{"compound": "TaW", "space_group": "C2/m", "system": "(100) surface, 16.0 Å film", "method": "PW91", "workfunction [eV]": 4.1}